[r2SCAN molecular dynamics] (111)-oriented Si slab with each top Si atom singly terminated by H, recoil ejection of Si from the surface, kick along the outward normal to the Si atom, which has 4 Si-Si bonds to the surface and lies 2.26 Å below the highest atom, 1.15 nm² cell at 0 K, one trajectory after a recoil of 13.28 eV: kinetic energy of the Si along the normal (at 49.03 fs) = 3.18 eV, kinetic energy of the Si along the normal (at 60.52 fs) = 2.02 eV, kinetic energy of the Si along the normal (at 75.92 fs) = 1.34 eV, kinetic energy of the Si along the normal (at 93.03 fs) = 0.90 eV, kinetic energy of the Si along the normal (at 115.03 fs) = 0.62 eV